DFT results

With LAK on r²SCAN geometries, we obtain for an In atom (bonded to 4 O; to 5 O without the defect; 3.44 Å from the defect) at interstitial H (charge -1; as a hydroxyl; nearest metals Zn at 2.7 Å, In at 2.7 Å, Ga at 3.0 Å, Ga at 3.1 Å and In at 3.2 Å) in a-InGaZnO4 (low density, 5.24 g/cc) (remark: such values missed their lab check, which had only other elements; a learned potential made the glass; metals trap two of the electrons, and in HSE06 such forms are almost never as stable as charge +1; includes a lasting rearrangement of the glass) a C_Q(¹¹⁵In) of 264 MHz.